crystal & space group & case & functional & a-axis lattice thermal conductivity of a single 100 nm grain [W/mK] & lattice thermal conductivity κL of an individual 100 nm crystallite along the b axis [W/mK] & c-axis lattice thermal conductivity of a single 100 nm grain [W/mK] \\
\hline
kesterite copper zinc silicon selenide & - & T = 300 K & DFT-r2SCAN & 2.3 & 2.3 & 2.1 \\
CrLiO8W2 & C2/c & T = 300 K & r2SCAN+U & 3.4 & 2.7 & 5.6 \\
Ba6S3Se2Te & C2/m & T = 600 K & r2SCAN+rVV10 & 1.2 & 1.3 & 1.3 \\
BaFNSr & R3m & T = 300 K & DFT-r2SCAN & 2.9 & 2.9 & 1.4 \\
samarium borate & P-1 & T = 600 K & DFT-r2SCAN & 1.7 & 1.7 & 1.7 \\
Y6RuO12 & R-3 & at 300 K & DFT-r2SCAN & 2.3 & 2.3 & 2.9 \\
Li2O7P2Pd & Imma & T = 300 K & DFT-r2SCAN & 3.4 & 5.1 & 2.3 \\
PdS3Si & C2/m & T = 300 K & r2SCAN+rVV10 & 0.83 & 30 & 1.2 \\